| Crystal | Case | Method | Remark | Shift of the vacuum level from the unmodified surface, relative to the potential deep in the slab [eV] |
|---|---|---|---|---|
| β-Si3N4(0001) with 6.0 OH per nm² and 6.0 NH per nm², after exchanging 6.0 OH per nm² for Br | periodic surface cell, 1.50 nm² in area | rev-vdW-DF2//r²SCAN+rVV10 | the starting surface has a lower form | -0.20 |
| initially adsorbate-free anatase TiO2(001) with 3.1 × 10¹⁴ O atoms/cm² replaced, 2 Cl for each O | periodic surface cell, 1.28 nm² in area | rev-vdW-DF2//r²SCAN+rVV10 | a rebuilt layer, which a real surface needn't reach; the starting surface has a lower form | 1.16 |
| InP(110) surface carrying 8.2 adsorbed oxygen atoms per nm², with no adsorbates beforehand | periodic surface cell, 1.47 nm² in area | r²SCAN+rVV10 | a rebuilt layer, which a real surface needn't reach; this method missed its lab check on level shifts | 0.17 |
| diamond(111), with one H on each top C atom, after adsorbing 9.1 O per nm² | 0.88 nm² cell | rev-vdW-DF2//r²SCAN+rVV10 | r2SCAN+rVV10 missed its lab check on level shifts | 1.15 |
| Ge(100)-(2×1), with one H on each dimer atom, after adsorbing 2.3 HCl per nm² | 1.28 nm² cell | RPBE//r²SCAN+rVV10 | a rebuilt layer, which a real surface needn't reach; r2SCAN+rVV10 missed its lab check on level shifts | 0.59 |
| GaAs(110) surface carrying 17.7 adsorbed hydrogen atoms per nm², with no adsorbates beforehand | periodic surface cell, 1.35 nm² in area | r²SCAN+rVV10 | a rebuilt layer, which a real surface needn't reach; this method missed its lab check on level shifts | -0.74 |